First-principles data

* LiHg₅O₃F₅ (space group No. 160): SevenNet-0 (machine-learned potential) lowest zone-centre optic mode frequency (negative when imaginary) 28.06 cm⁻¹
* ordered Ge₁.₅Si₁.₅N₄ (space group No. 6), -1% uniaxial strain along [001]: DFT (PBEsol) electron band mass 0.37 mₑ